| formula | system | theory | remark | ε(-2/-3) − E_VBM (monolayer WSe₂) [eV] | ε(-3/-4) − E_VBM (monolayer WSe₂) [eV] |
|---|---|---|---|---|---|
| Se vacancy with added 2 F near the interface of amorphous HfO2 on monolayer WSe2 | distance to interface 1 = 1.6 Å, in 1L-WSe₂ | HISS | one site in one model; one charge is only metastable; the same calculation in HSE06 missed its lab check | 1.87 | 1.95 |